Computed values

Calculations on a C atom (bonded to H and 2 C, and to Hf of the surface) of intact adsorbed hexafluoroacetylacetone (enol) on hydroxylated monoclinic HfO2(-111), with 2.3 terminal OH, 2.3 bridging OH and 2.3 H2O per nm² (coverage 0.76 per nm²) with HSE06 ΔSCF on r2SCAN+rVV10 geometries (remark: its lab check passed, but had no case like this; at best metastable, as a reacted form is lower; a bond of the surface opens) yield a C 1s BE (vs. E_vac of the adsorbate-free surface, one-point calibration to experiment) of 289.12 eV. Calculations on Gd on Ga's site in ZnInGaO4 (space group R3m) (ordered model, neutral, 1e20 defects/cm³, 300 K, relaxation-time approximation) with r2SCAN + T-matrix and Boltzmann transport (remark: this method missed its lab check; the real, disordered material conducts heat much less well) yield a frequency at which the cumulative κ_L reaches 50% of its total of 1.4 THz and a mean free path below which phonons carry 50% of the heat of 210 nm. With LAK on r2SCAN geometries, we obtain for cubic BN (F-43m) with Si at 6.25% of the B positions and a dopant density of 5.3 × 10²¹ /cm³ (periodic array of neutral dopants, at the undoped r2SCAN lattice, no spin-orbit coupling) (remark: the same calculation in HSE06 missed its lab check) a m*_opt (undoped host, rigid bands, same electron concentration) of 0.487 m0 and an unscreened plasma frequency ħω_p (rigid-band model of the undoped host, same electron density) of 3.88 eV. Calculations on the etch step Br2(g) → Br (on a further Si) + Br (on a further Si), with the surface's Si-Si parted (the first reaction of Br2 near the Si-Si back bond of (*Si)SiF3; once the site has reacted with 2 F2) on F-terminated Si(100)-(2×1) (one F per dimer atom) (1.18 nm² cell) with transition-state theory on HSE06-D3(BJ)//r2SCAN+rVV10 with a ωB97M-V cluster correction (remark: r2SCAN+rVV10 missed its lab check on barriers; another bond may react more easily) yield a log10 of the forward rate per vacant site (s⁻¹) from the gas at a reactant partial pressure of 1 Torr and 25 °C of -6.8, a log10 of the forward rate per vacant site (s⁻¹) from the gas at a reactant partial pressure of 1 Torr and 250 °C of -3.1, a log10 of the forward rate per vacant site (s⁻¹) from the gas at a reactant partial pressure of 1 Torr and 600 °C of -1.0, a log10 of the forward rate constant (s⁻¹) at 25 °C, starting from the adsorbed reactant of -0.2, a log10 of the forward rate constant (s⁻¹) at 250 °C, starting from the adsorbed reactant of 5.0 and a log10 of the forward rate constant (s⁻¹) at 600 °C, starting from the adsorbed reactant of 7.8. Calculations on the reaction PH3(g) → PH2* + H* (dissociative adsorption; PH2 goes to the Ga atom and H to the As atom) at two bonded surface atoms (bare Ga and bare As) on clean GaAs(110), strained by +3.0% in its plane (1.44 nm² cell) with r2SCAN+rVV10 yield a ZPE shift of the forward reaction barrier, from the adsorbed state of -0.11 eV, a difference in zero-point energy between the transition state and the separated reactants of -0.04 eV, a change in zero-point energy on adsorption, before reaction of 0.07 eV and a zero-point vibrational contribution to the energy of reaction, with the separated reactants as the zero of energy and the product as the final state of 0.03 eV. With r2SCAN+rVV10, we obtain for tetragonal (P42/nmc) ZrO2 with N on 3.12% of the anion sites and compensating vacancies on 1.56% of the O sites (clamped to the polar phase's (001) plane at 0% biaxial strain, in its own lowest orientation, Zr32O61N2 cell) (remark: this method missed its lab check) a total energy difference with respect to the Pca2_1 ferroelectric film of 18.7 meV per formula unit. Calculations on Sn migration by the vacancy mechanism in Pd2Si (space group P-62m) (on Pd's site, paired with a vacancy of Pd) with optB86b-vdW on r2SCAN geometries (remark: not checked against measurements; an upper bound; activation energies built on it missed their lab check) yield an activation energy for migration within the (001) plane of 1.36 eV and a peak energy of the highest impurity–vacancy exchange step, measured from the most strongly bound impurity–vacancy pair of 0.41 eV. With r²SCAN, we obtain for the asymmetric 37° grain boundary (-3 1 5)/(7 -3 -8) in L10 TiAl (remark: without spin, though a magnetic state lies lower) an area-normalized excess volume of 0.26 Å, a minimum Al-Al distance of 2.51 Å, a smallest distance between an aluminum atom and any titanium atom of 2.54 Å and a minimum Ti-Ti distance of 2.64 Å. Calculations on Si-doped InSb (F-43m, 2.3×10²⁰ cm⁻³, 1.56% of Sb sites substituted) (periodic array of neutral dopants, at the undoped r2SCAN+rVV10 lattice, no spin-orbit coupling) with TASK on r2SCAN geometries (remark: not checked against measurements) yield an impurity scattering potential for holes (rms matrix element times cell volume) at q = 0.42 Å⁻¹ and 0.18 eV from the valence band edge of 36 eV Å³. Calculations on the Ge–Ti complex (Ge_Al–Ti_Al) in AlN (charge -1, spin 1/2, about Cs symmetry, nucleus: Ti with 4 N at 1.88 to 2.20 Å and 1 Ge at 2.62 Å, part of the defect and with the most spin) with DD-PBE0 on HSE06 geometries (remark: transition-metal guests' couplings missed their lab check; the orbital term is left out, and may be large) yield an A_dip(⁴⁷Ti) (A∥ = A_iso + 2A_dip) of 14.1 MHz. Calculations on an O atom (bonded to H and C, and to Si of the surface) of intact adsorbed EtOH on 4H-SiC (11-20), clean (coverage 0.93 per nm²) with HSE06 ΔSCF on r2SCAN+rVV10 geometries (remark: not checked against measurements; at best metastable, as a reacted form is lower) yield an O 1s core-electron binding-energy shift with respect to O bonded to H and C in gaseous C2H5OH of 0.37 eV. Calculations on an O atom (of a hydroxyl; neighbours In at 2.24 Å (which has 6 O), In at 2.28 Å (6 O), In at 2.34 Å (6 O); H at 0.996 Å; 1.0 Å from the defect) at interstitial H (charge +1; as a hydroxyl; nearest metals Zn at 2.4 Å, In at 2.5 Å, In at 2.6 Å, In at 2.7 Å and In at 3.0 Å) in amorphous oxide with a metal composition of In:Ga:Zn = 5:1:6 with r2SCAN with half a core hole (remark: such values missed their lab check; a learned potential made the glass; the structure isn't a minimum in HSE06) yield an O K-edge absorption onset shift relative to the same atom without the defect of 1.92 eV and an E_centroid(with defect) − E_centroid(without defect) for the same atom's O K-edge absorption of 1.68 eV. Calculations on the nucleophilic cleavage by F⁻ of the Si–N bond in the Si(OH)3-NH2 cluster model of Si3N4 in aqueous media (6 further explicit waters, etchant at 1 mol/L, associative path) with PBE0-D3(BJ)/SMD//B3LYP-D4 (remark: this method missed its lab check) yield a free energy of the pre-reaction complex with respect to the isolated reactants at 25 °C of 4.4 kJ/mol, a relative Gibbs energy of TS1 (Si-F formation, 25 °C, separated reactants taken as zero) of 37.9 kJ/mol, a G_rel of the intermediate (adduct, 25 °C, separated reactants as reference) of 2.9 kJ/mol, a free energy of the second transition state (Si–N bond breaking) relative to the isolated reactants at 25 °C of 8.2 kJ/mol and a product-complex free energy at 25 °C, referenced to the free reactants of -36.6 kJ/mol. Calculations on Ti on Si's site next to interstitial H in beta-Si3N4 (space group P63/m) (net spin 0 μB at charge +1 and 1 μB at charge 0, in a metastable form at charge 0) with HSE (remark: such values missed their lab check) yield a PL FWHM (0 K, electron capture, initial charge +1) of 0.60 eV and a FWHM at 0 K of the luminescence from hole capture by a centre of charge 0 of 0.59 eV. With ωB97M-V/C-PCM//B3LYP-D4, we obtain for the wet-etch step in which aqueous OH⁻ breaks the Si-H bond of the silicon model cluster Si(SiH3)2(OH)-H (3 further explicit waters, etchant at 1 mol/L, an alternative to the lowest path found, associative path) (remark: this method missed its lab check; rough, as a constrained structure stands in for a saddle) an activation free energy at 25 °C (largest rise from the reactants or any earlier minimum) of 48.3 kJ/mol. With HSE06+rVV10 on r2SCAN+rVV10 geometries, we obtain for one potassium atom on free-standing monolayer 1H-MoSe2 with a vacancy of one molybdenum and all its six selenium neighbours (remark: the same calculation in r2SCAN+rVV10 missed its lab check; the empty opening is metastable) a −ΔE_ads at the most stable site, relative to the free atom of 3.12 eV, an E_TS − E_free atom for penetration through the sheet of -2.29 eV, an energy of the most strongly bound site measured from the adatom state on the pristine sheet of -1.54 eV and a transition-state energy of through-layer migration, adatom on the pristine layer as reference of -0.71 eV.